r2SCAN meta-GGA gives an In atom (bonded to 5 O; 2.19 Å from the defect) at an O vacancy (charge +2; the missing O was bonded to 1 In, 2 Ga and 1 Zn; nearest metals Ga at 2.1 Å, In at 2.2 Å, Ga at 2.3 Å, Zn at 2.4 Å and Ga at 3.6 Å) in amorphous InGaZnO₄ generated with a cooling rate of 270 K/ps (remark: not checked against measurements; a learned potential made the glass; without the cell's charged background, about 0.2 eV higher per unit of positive charge; with the core hole its sign may differ) an initial-state contribution to the In 1s binding energy shift from the average over In atoms in the defect-free film of 0.12 eV and a defect-induced initial-state shift in the In 1s binding energy of the same atom of 0.30 eV. r2SCAN meta-GGA predicts that an In atom (neighbours O at 2.12, 2.14, 2.15, 2.21, 2.22 and 2.35 Å; nearest metal Ga at 2.90 Å) in amorphous In-Ga-Zn oxide (In:Ga:Zn = 3:1:1) (defect-free, quenched sample 1) (remark: not checked against measurements; a learned potential made the glass) has an initial-state contribution to the In 1s binding energy shift from the average over In atoms in the defect-free film of 0.17 eV. r2SCAN meta-GGA gives an In atom (neighbours O at 2.02, 2.10, 2.14 and 2.22 Å; H at 1.82 Å; nearest metal In at 3.23 Å; 1.82 Å from the defect) at interstitial H (charge -1; as H on metal; nearest metals In at 1.8 Å, In at 1.9 Å, In at 3.2 Å, In at 3.3 Å and In at 3.4 Å) in In₂O₃ with an amorphous structure (remark: not checked against measurements; a learned potential made the glass; usually not the lowest form at this charge; includes a lasting rearrangement of the glass; without the cell's charged background, about 0.2 eV higher per unit of positive charge; with the core hole its sign may differ) an initial-state contribution to the In 1s binding energy shift from the average over In atoms in the defect-free film of 0.06 eV and a defect-induced initial-state shift in the In 1s binding energy of the same atom of -0.09 eV. r2SCAN meta-GGA predicts that an In atom (bonded to 6 O; 2.96 Å from the defect) at interstitial H (charge +1; as a hydroxyl; nearest metals Ga at 2.3 Å, In at 2.6 Å, In at 2.8 Å, In at 3.0 Å and In at 3.0 Å) in amorphous indium-gallium oxide (3:1 In:Ga) (remark: not checked against measurements; a learned potential made the glass; without the cell's charged background, about 0.2 eV higher per unit of positive charge; with the core hole its sign may differ) has an initial-state contribution to the In 1s binding energy shift from the average over In atoms in the defect-free film of -0.56 eV and a defect-induced initial-state shift in the In 1s binding energy of the same atom of 0.23 eV. r2SCAN meta-GGA predicts that an In atom (bonded to 4 O; 2.20 Å from the defect) at an O vacancy (charge +2; the missing O was bonded to 2 In and 2 Zn; nearest metals In at 2.2 Å, Zn at 2.2 Å, Zn at 2.2 Å, In at 2.3 Å and Zn at 3.6 Å) in amorphous mixed oxide of indium, gallium and zinc in the atomic proportions 5:1:6 (remark: not checked against measurements; a learned potential made the glass; includes a lasting rearrangement of the glass; without the cell's charged background, about 0.2 eV higher per unit of positive charge; with the core hole its sign may differ) has an initial-state contribution to the In 1s binding energy shift from the average over In atoms in the defect-free film of 0.19 eV and a defect-induced initial-state shift in the In 1s binding energy of the same atom of 0.11 eV. r2SCAN meta-GGA predicts that an In atom (bonded to 6 O; 3.92 Å from the defect) at an O vacancy holding two H (charge 0; as two H on metals; the missing O was bonded to 2 In, 1 Ga and 1 Zn; nearest metals In at 2.1 Å, In at 2.1 Å, Ga at 2.3 Å, Zn at 2.8 Å and Ga at 3.3 Å) in amorphous mixed oxide of indium, gallium and zinc in the atomic proportions 3:1:2 (remark: not checked against measurements; a learned potential made the glass; includes a lasting rearrangement of the glass; with the core hole its sign may differ) has an initial-state contribution to the In 1s binding energy shift from the average over In atoms in the defect-free film of 0.10 eV and a defect-induced initial-state shift in the In 1s binding energy of the same atom of 0.10 eV. r2SCAN meta-GGA predicts that an In atom (bonded to 6 O; 3.80 Å from the defect) at an O vacancy (charge +2; the missing O was bonded to 3 In and 1 Zn; nearest metals Zn at 2.1 Å, In at 2.2 Å, In at 2.5 Å, In at 2.7 Å and Zn at 3.4 Å) in amorphous In-Zn oxide (In:Zn = 1:1) (remark: not checked against measurements; a learned potential made the glass; without the cell's charged background, about 0.2 eV higher per unit of positive charge; with the core hole its sign may differ) has an initial-state contribution to the In 1s binding energy shift from the average over In atoms in the defect-free film of -0.32 eV and a defect-induced initial-state shift in the In 1s binding energy of the same atom of -0.05 eV. r2SCAN meta-GGA predicts that an In atom (bonded to 6 O; 2.66 Å from the defect) at interstitial H (charge +1; as a hydroxyl; nearest metals Ga at 2.4 Å, In at 2.4 Å, In at 2.7 Å, Zn at 2.8 Å and Zn at 3.0 Å) in amorphous In-Ga-Zn oxide (In:Ga:Zn = 2:1:2) (remark: not checked against measurements; a learned potential made the glass; without the cell's charged background, about 0.2 eV higher per unit of positive charge; with the core hole its sign may differ) has an initial-state contribution to the In 1s binding energy shift from the average over In atoms in the defect-free film of -0.02 eV and a defect-induced initial-state shift in the In 1s binding energy of the same atom of 0.26 eV. r2SCAN meta-GGA gives an In atom (bonded to 5 O; 3.63 Å from the defect) at interstitial H (charge +1; as a hydroxyl; nearest metals Zn at 2.5 Å, Zn at 2.7 Å, Ga at 2.8 Å, In at 2.8 Å and In at 2.9 Å) in amorphous mixed oxide of indium, gallium and zinc in the atomic proportions 2:2:1 (remark: not checked against measurements; a learned potential made the glass; without the cell's charged background, about 0.2 eV higher per unit of positive charge; with the core hole its sign may differ) an initial-state contribution to the In 1s binding energy shift from the average over In atoms in the defect-free film of -0.20 eV and a defect-induced initial-state shift in the In 1s binding energy of the same atom of 0.14 eV. r2SCAN meta-GGA predicts that an In atom (with a share of the trapped electrons; neighbours O at 2.16, 2.17, 2.19, 2.20 and 2.61 Å; nearest metal In at 2.96 Å; 3.96 Å from the defect) at an O vacancy holding one H (charge -1; as H on metal; the missing O was bonded to 1 In, 1 Ga and 2 Zn; nearest metals Zn at 1.9 Å, Zn at 1.9 Å, In at 2.5 Å, Ga at 2.9 Å and In at 3.4 Å) in amorphous mixed oxide of indium, gallium and zinc in the atomic proportions 1:1:2 (remark: not checked against measurements; a learned potential made the glass; it may ionize in a larger cell; metals trap two of the electrons, and in HSE06 such forms are almost never as stable as charge +1; includes a lasting rearrangement of the glass; without the cell's charged background, about 0.2 eV higher per unit of positive charge; with the core hole its sign may differ) has an initial-state contribution to the In 1s binding energy shift from the average over In atoms in the defect-free film of 0.51 eV and a defect-induced initial-state shift in the In 1s binding energy of the same atom of 0.03 eV. r2SCAN meta-GGA gives an In atom (bonded to 5 O; 3.72 Å from the defect) at an O vacancy (charge +2; the missing O was bonded to 1 In, 1 Ga and 2 Zn; nearest metals Zn at 2.3 Å, Zn at 2.3 Å, Ga at 2.9 Å, Ga at 3.2 Å and In at 3.7 Å) in amorphous mixed oxide of indium, gallium and zinc in the atomic proportions 4:2:3 (remark: not checked against measurements; a learned potential made the glass; includes a lasting rearrangement of the glass; without the cell's charged background, about 0.2 eV higher per unit of positive charge; with the core hole its sign may differ) an initial-state contribution to the In 1s binding energy shift from the average over In atoms in the defect-free film of 0.27 eV and a defect-induced initial-state shift in the In 1s binding energy of the same atom of 0.10 eV. r2SCAN meta-GGA predicts that an In atom (bonded to 6 O; 3.64 Å from the defect) at an O vacancy (charge +2; the missing O was bonded to 4 Zn; nearest metals Zn at 2.2 Å, Zn at 2.3 Å, Zn at 2.5 Å, Zn at 2.6 Å and Zn at 2.7 Å) in amorphous mixed oxide of indium, gallium and zinc in the atomic proportions 1:3:6 (remark: not checked against measurements; a learned potential made the glass; without the cell's charged background, about 0.2 eV higher per unit of positive charge; with the core hole its sign may differ) has an initial-state contribution to the In 1s binding energy shift from the average over In atoms in the defect-free film of -0.30 eV and a defect-induced initial-state shift in the In 1s binding energy of the same atom of 0.05 eV.